Simulation summary

Task: estimate the r2SCAN+rVV10 result for La₂CoZnBi (P4/mmm).
Answer: volume 25.4 Å³ per atom